DFT results

We ran PET-OMat-S (machine-learned potential) on Hf1 Mo1 N2 [P-3m1, no. 164] (-3% equibiaxial strain in (0001)) and found that its energy relative to the unstrained cell is 22.49 meV/atom and its mean in-plane stress, positive in tension is -11.73 GPa.

We ran PBEsol+D3(BJ) on berndtite (SnS2) [P-3m1, no. 164] (+3% biaxial strain parallel to (0001), zero out-of-plane strain) and found that its energy relative to the unstrained cell is 19.24 meV/atom and its mean in-plane stress, positive in tension is 4.590 GPa.

We ran PET-OMat-S (machine-learned potential) on ScAlO3 [C2/m] (+4.5% biaxial strain in the (001) plane, other dimensions held) and found that its energy relative to the unstrained cell is 49.29 meV/atom and its mean in-plane stress, positive in tension is 13.70 GPa.

When SnSiGe2 [P-4m2] (-2% uniaxial strain along [100]) is calculated with PET-MAD-S 1.6 (machine-learned potential), the energy relative to the unstrained cell is 3.049 meV/atom and the uniaxial stress, positive in tension is -1.945 GPa.

We ran PET-OMat-S (machine-learned potential) on Ga3Al3As2Sb4 [Cm] (-1.6% biaxial strain in the (100) plane) and found that its energy relative to the unstrained cell is 4.803 meV/atom and its mean in-plane stress, positive in tension is -1.780 GPa.

We ran DFT (PBEsol) on Al1 O4 Ta1 [C2/m, no. 12] (-3.6% biaxial strain parallel to (001), zero out-of-plane strain) (remark: doubtful) and found that its energy relative to the unstrained cell is 50.15 meV/atom.

We ran PET-OMAD-S (machine-learned potential) on L10 TiRh (-1% equibiaxial strain in (110)) and found that its energy relative to the unstrained cell is 1.985 meV/atom and its mean in-plane stress, positive in tension is -2.219 GPa.

We ran MACE-MPA-0 (machine-learned potential) on Fe1 Ge1 Ir2 Ni4 [P4/mmm, no. 123] (-0.5% equibiaxial strain in (100)) and found that its energy relative to the unstrained cell is 0.729 meV/atom and its mean in-plane stress, positive in tension is -1.899 GPa.

We ran DFT (PBEsol) on N8 Si3 Zr3 [R-3m, no. 166] (+0.5% [11-20] uniaxial strain) and found that its energy relative to the unstrained cell is 0.171 meV/atom and its uniaxial stress, positive in tension is 1.053 GPa.

When LuBa2Cu3O6 [P4/mmm] (-1% biaxial strain in the (110) plane) is calculated with PET-OMat-S (machine-learned potential), the energy relative to the unstrained cell is 1.645 meV/atom and the mean in-plane stress, positive in tension is -1.821 GPa.

We ran DFT (PBEsol) on Ge2 Se3 Sn1 [Cm, no. 8] (under +3% shear between [001] and [010]) and found that its energy relative to the unstrained cell is 0.458 meV/atom and its shear stress is 0.246 GPa.

When Ge1 N8 Si3 Sn2 [Pm, no. 6] (under +2.25% shear between [010] and [100]) is calculated with PET-OMAD-S (machine-learned potential), the energy relative to the unstrained cell is 0.865 meV/atom and the shear stress is 0.874 GPa.

We ran GFN1-xTB (tight binding) on Ge1 Si3 [Pmc21, no. 26] (under +4.5% shear between [001] and [100]) and found that its energy relative to the unstrained cell is 4.572 meV/atom and its shear stress is 1.433 GPa.

We ran rigid-ion Morse (force field) on Ge1 Mg2 O6 Ti1 [R3, no. 146] (+0.5% equibiaxial strain in (0001)) and found that its energy relative to the unstrained cell is 0.687 meV/atom and its mean in-plane stress, positive in tension is 2.139 GPa.

We ran SevenNet-0 (machine-learned potential) on LuPrSn6 [P4/mmm] (+0.8% biaxial strain in the (001) plane) and found that its energy relative to the unstrained cell is 0.355 meV/atom and its mean in-plane stress, positive in tension is 0.282 GPa.

When Al1 Ga3 In2 N6 [Cm, no. 8] (-1.5% equibiaxial strain in (100)) is calculated with DFT (PBEsol), the energy relative to the unstrained cell is 6.570 meV/atom and the mean in-plane stress, positive in tension is -5.566 GPa.

When SrPbHf2O6 [Amm2] (-2.4% uniaxial strain along [010]) is calculated with PET-OMat-S+D3(BJ) (machine-learned potential), the energy relative to the unstrained cell is 6.303 meV/atom and the uniaxial stress, positive in tension is -6.051 GPa.

When Mo1 O6 W1 [P21/m, no. 11] (+1% equibiaxial strain in (001)) is calculated with rev-vdW-DF2, the energy relative to the unstrained cell is 2.169 meV/atom and the mean in-plane stress, positive in tension is 2.809 GPa.

When S4 Se3 Zn7 [R3m, no. 160] (-1.2% equibiaxial strain in (0001)) is calculated with MACE-MPA-0 (machine-learned potential), the energy relative to the unstrained cell is 2.655 meV/atom and the mean in-plane stress, positive in tension is -1.665 GPa.

We ran MACE-MPA-0 (machine-learned potential) on Al4 Au1 Cu1 [I422, no. 97] (uniaxial [001] strain of +2%, laterally clamped) and found that its energy relative to the unstrained cell is 3.560 meV/atom and its uniaxial stress, positive in tension is 3.337 GPa.

We ran Tersoff (force field) on wurtzite BeO [P63mc] (+1.5% uniaxial strain along [0001]) and found that its energy relative to the unstrained cell is 2.488 meV/atom and its uniaxial stress, positive in tension is 7.125 GPa.

When a freestanding sheet of Ge1 Sb2 Te4 (biaxial strain ε∥ = +3%) is calculated with DFT (PBEsol), the energy relative to the unstrained cell is 12.99 meV/atom and the mean in-plane stress, positive in tension is 3.046 N/m.

When Na1 O9 Sb3 [P6/mmm, no. 191] (-1% equibiaxial strain in (0001)) is calculated with DFT (PBE), the energy relative to the unstrained cell is 3.409 meV/atom and the mean in-plane stress, positive in tension is -3.663 GPa.

We ran MACE-MPA-0 (machine-learned potential) on Fe2GaO4 [Imma] (+1% biaxial strain in the (100) plane) and found that its energy relative to the unstrained cell is 1.563 meV/atom and its mean in-plane stress, positive in tension is 2.220 GPa.

When Ga1 O3 Sc1 [R3c, no. 161] (+2% equibiaxial strain in (0001)) is calculated with DFT (PBEsol), the energy relative to the unstrained cell is 9.981 meV/atom and the mean in-plane stress, positive in tension is 7.431 GPa.

We ran DFT (PBEsol) on Ba2SnTiO6 [P4/mmm] (+1.5% biaxial strain in the (110) plane) and found that its energy relative to the unstrained cell is 5.493 meV/atom and its mean in-plane stress, positive in tension is 4.495 GPa.

We ran PET-MAD-S 1.6 (machine-learned potential) on Rb3CuO2 [P21/c] (+4.5% shear strain between [100] and [010]) and found that its energy relative to the unstrained cell is 1.802 meV/atom and its shear stress is 0.542 GPa.

When Nb4AsP3 [C2] (+3% shear strain between [001] and [010]) is calculated with SevenNet-0 (machine-learned potential), the energy relative to the unstrained cell is 2.725 meV/atom and the shear stress is 1.748 GPa.

We ran PET-OMat-S (machine-learned potential) on brookite (TiO2) (-3% equibiaxial strain in (001)) and found that its energy relative to the unstrained cell is 19.86 meV/atom and its mean in-plane stress, positive in tension is -9.555 GPa.

We ran PET-OMat-S (machine-learned potential) on Ir1 Ru1 Si4 [P4/mmm, no. 123] (+2% biaxial strain parallel to (110), zero out-of-plane strain) (remark: doubtful: it relaxed to a cell whose proportions differ from the given one's by over 8%) and found that its energy relative to the unstrained cell is 15.26 meV/atom and its mean in-plane stress, positive in tension is 7.497 GPa.

When Zr2GeSiO8 [P3] (+0.75% uniaxial strain along [11-20]) is calculated with CHGNet 0.3.0+D3(BJ) (machine-learned potential), the energy relative to the unstrained cell is 0.113 meV/atom and the uniaxial stress, positive in tension is 0.229 GPa.

When Li1 Mg7 [P-6m2, no. 187] (+1% biaxial strain parallel to (0001), zero out-of-plane strain) is calculated with CHGNet 0.3.0 (machine-learned potential), the energy relative to the unstrained cell is 1.014 meV/atom and the mean in-plane stress, positive in tension is 0.709 GPa.